* Sn2ZrS4Se2 in C2/m, no. 12: r2SCAN+D3(BJ) (remark: doubtful) direction-averaged hole mass mh (harmonic mean) 0.373 mₑ
* RuCo2Ni2Si10 in R3m, no. 160: revTPSS average DOS within approximately ±0.4 eV of the Fermi level 0.262 states/eV per atom
* Hf2MoCd in P4/mmm, no. 123, in the Hf2MoIn lattice: revTPSS average DOS within approximately ±0.2 eV of the Fermi level 0.764 states/eV per atom, ⟨vF⟩ 3.757 10⁵ m/s
* LuScC3N6 in R3, no. 146: MACE-MPA-0 (machine-learned potential) formation enthalpy -0.85 eV per atom